Calculations on Ta4CoRu7Al4 [P-43m, no. 215] with DFT-HSE06 (remark: doubtful: it includes the strain energy of another functional's geometry) yield an alloy formation enthalpy from the Fm-3m parent compounds TaCo2Al and TaRu2Al of 17.35 meV/atom.